First-principles data

Ta₆Au₂C₃ in R3̄m, #166 by r2SCAN -> mass per unit volume 15.77 g/cc, formation energy ΔEcp relative to the most competing phases 31 meV/atom, cohesive energy Ec 7.53 eV per atom, DOS(EF) 0.46 per eV per atom
ZrNbTe₈ in P4/mcc, #124 by r²SCAN+rVV10 -> mass per unit volume 6.62 g/cc, formation energy ΔEcp relative to the most competing phases 20 meV/atom, cohesive energy Ec 3.79 eV per atom, DOS(EF) 0.27 per eV per atom